Calculated properties

- K2CoV2O7 in P-421m: r2SCAN+U absolute value of eQV_zz/h at the cobalt nucleus 55.5 MHz, maximum cobalt nuclear quadrupole resonance (NQR) frequency 11.9 MHz, V_zz at the V nucleus 3.42 ×10²¹ V/m², (V_xx − V_yy)/V_zz at the V site 0.61, absolute value of eQV_zz/h at the vanadium nucleus 4.30 MHz, maximum vanadium nuclear quadrupole resonance (NQR) frequency 0.885 MHz